With r2SCAN+rVV10, we obtain for TiAl(101) deposited on O-terminated PtCoO2(0001) a spacing of 1.18 Å. Calculations on Ba on InP(001) with r2SCAN with HSE06 band edges (remark: this method failed a lab check: a barrier's change between two contacts on one III–V crystal; this method failed a lab check: a barrier's change between two nitrides or other such compounds on Si or Ge) yield an electron barrier of 0.45 eV and a hole barrier of 0.89 eV.